MACE-MPA-0 (machine-learned potential) gives monoclinic MoZr₂HfC₂N₂ (Cm, No. 8) (+1.5% biaxial strain in the (001) plane) an energy relative to the unstrained structure of 5.363 meV per atom and an average in-plane stress (tensile positive) of 4.549 GPa. PBEsol predicts that beta-silicon nitride (+1% biaxial strain in the (10-10) plane, other dimensions held) (remark: doubtful) has an energy relative to the unstrained structure of 3.253 meV per atom. PBE predicts that orthorhombic titanium orthosilicate (Cmmm, No. 65) (-2% biaxial strain in the (001) plane) has an energy relative to the unstrained structure of 10.57 meV per atom and an average in-plane stress (tensile positive) of -9.092 GPa. LDA predicts that cubic BST50 (Fm3̄m, No. 225) (-1.5% biaxial strain in the (001) plane) (remark: doubtful) has an energy relative to the unstrained structure of 7.436 meV per atom. PBE+D3(BJ) predicts that triclinic TiHfBr₅Cl₃ (P1, No. 1) (+3% biaxial strain in the (001) plane) has an energy relative to the unstrained structure of 3.678 meV per atom and an average in-plane stress (tensile positive) of 0.715 GPa. MACE-MPA-0 (machine-learned potential) predicts that tetragonal FeNdSi (P4/nmm, No. 129) (-4.5% biaxial strain in the (001) plane) has an energy relative to the unstrained structure of 35.49 meV per atom and an average in-plane stress (tensile positive) of -6.181 GPa. PBEsol gives tetragonal ordered PbS₀.₅Se₀.₅ (P4/mmm, No. 123) (+1% uniaxial strain along [001]) an energy relative to the unstrained structure of 1.083 meV per atom and a longitudinal stress in uniaxial tension (+) or compression (−) of 1.304 GPa. CHGNet 0.3.0 (machine-learned potential) predicts that MnP-type nickel germanide (-1.6% uniaxial strain along [100]) has an energy relative to the unstrained structure of 0.589 meV per atom and a longitudinal stress in uniaxial tension (+) or compression (−) of -0.758 GPa. PET-OMat-S (machine-learned potential) predicts that monoclinic ordered Ge₀.₅Si₂.₅N₄ (Pm, No. 6) (+0.5% biaxial strain in the (010) plane) has an energy relative to the unstrained structure of 0.889 meV per atom and an average in-plane stress (tensile positive) of 2.528 GPa. PET-OMat-S (machine-learned potential) predicts that HfZrMo2N4 (P-6m2) (-2% biaxial strain in the (0001) plane) has an energy relative to the unstrained structure of 16.30 meV per atom and an average in-plane stress (tensile positive) of -12.34 GPa. MACE-MPA-0 (machine-learned potential) predicts that trigonal ordered Cd₀.₇₅Zn₀.₂₅Se (P3m1, No. 156) (-2.25% biaxial strain in the (0001) plane) has an energy relative to the unstrained structure of 7.291 meV per atom and an average in-plane stress (tensile positive) of -1.859 GPa. PET-OMat-S (machine-learned potential) gives TiV2NbSi8 (Pmm2) (-1% biaxial strain in the (001) plane) an energy relative to the unstrained structure of 2.892 meV per atom and an average in-plane stress (tensile positive) of -3.380 GPa. PBEsol predicts that tetragonal PbSnSeTe (P4/mmm, No. 123) (-3% uniaxial strain along [001]) has an energy relative to the unstrained structure of 12.71 meV per atom and a longitudinal stress in uniaxial tension (+) or compression (−) of -4.787 GPa. PBEsol predicts that a freestanding sheet of magnesium iodide (+0.8% uniaxial strain in its plane, at right angles to a shortest lattice vector) has an energy relative to the unstrained structure of 0.263 meV per atom and a uniaxial stress (tension positive) of 0.227 N/m. PET-OMat-S (machine-learned potential) gives monoclinic Ni₇CoSiGe₇ (Cm, No. 8) (+2.25% biaxial strain in the (100) plane, other dimensions held) an energy relative to the unstrained structure of 10.88 meV per atom and an average in-plane stress (tensile positive) of 5.466 GPa. PBE+D3(BJ) predicts that monoclinic Bi₂Sb₂Se₃Te₃ (Cm, No. 8) (+3% biaxial strain in the (001) plane) has an energy relative to the unstrained structure of 9.011 meV per atom and an average in-plane stress (tensile positive) of 1.537 GPa. PET-OMat-S (machine-learned potential) gives monoclinic Cu₃Ni₂ (C2/m, No. 12) (-1.2% biaxial strain in the (001) plane) an energy relative to the unstrained structure of 2.560 meV per atom and an average in-plane stress (tensile positive) of -3.102 GPa. GFN1-xTB (tight binding) predicts that trigonal Mo₃WS₇Se (P3m1, No. 156) (-3% uniaxial strain along [1-100]) (remark: doubtful: it relaxed to a cell whose proportions differ from the given one's by over 8%) has an energy relative to the unstrained structure of 8.060 meV per atom and a longitudinal stress in uniaxial tension (+) or compression (−) of -4.971 GPa. PET-OMat-S+D3(BJ) (machine-learned potential) gives monoclinic Al₂In₂BAs₅ (Cm, No. 8) (-3% biaxial strain in the (001) plane) an energy relative to the unstrained structure of 14.92 meV per atom and an average in-plane stress (tensile positive) of -3.617 GPa. r2SCAN gives monoclinic TiZr₂HfO₈ (P2/m, No. 10) (+1% biaxial strain in the (001) plane) an energy relative to the unstrained structure of 2.340 meV per atom and an average in-plane stress (tensile positive) of 3.079 GPa. PBEsol+D3 predicts that hexagonal In₂Zn₂O₅ (P6₃/mmc, No. 194) (+1% biaxial strain in the (0001) plane) has an energy relative to the unstrained structure of 2.355 meV per atom and an average in-plane stress (tensile positive) of 2.764 GPa. PBEsol predicts that MgGeO3 (C2/m) (+1.5% biaxial strain in the (001) plane) has an energy relative to the unstrained structure of 2.175 meV per atom and an average in-plane stress (tensile positive) of 2.259 GPa. PET-OMAD-S (machine-learned potential) gives trigonal Cd₆S₃Se₂Te (P31m, No. 157) (-3% uniaxial strain along [1-100]) an energy relative to the unstrained structure of 3.583 meV per atom and a longitudinal stress in uniaxial tension (+) or compression (−) of -1.370 GPa. GFN1-xTB (tight binding) predicts that γ-CuBr (F-43m) (+3% biaxial strain in the (001) plane) has an energy relative to the unstrained structure of 4.694 meV per atom and an average in-plane stress (tensile positive) of 1.028 GPa.